| Compound | Space group | System | Method | Remark | Lattice thermal conductivity κ_L at 200 K [W/(m·K)] | Lattice thermal conductivity κ_L at 400 K [W/(m·K)] | Lattice thermal conductivity κ_L at 600 K [W/(m·K)] |
|---|---|---|---|---|---|---|---|
| β-SiC | - | Br at the C position, 1E20 defects/cc, defect charge +1, free-carrier scattering off | PBEsol (partly with r²SCAN force constants) + T-matrix and Boltzmann transport | the same calculation in r2SCAN missed its lab check on dopants that give free carriers; the defect's scattering is probably a little low; may not be converged in the phonon mesh; from a small supercell, whose images affect the defect strongly | 254 | 146 | 105 |
| ZnInGaO4 | R3m, No. 160 | B interstitial defect, ordered structure, charge state +3, phonon-carrier scattering neglected, defect concentration 1×10²⁰ cm⁻³, directionally averaged | r²SCAN + T-matrix and Boltzmann transport | this method missed its lab check on dopants that give free carriers; the defect's scattering is probably a little low; the real, disordered material conducts heat much less well | 20.8 | 11.1 | 7.72 |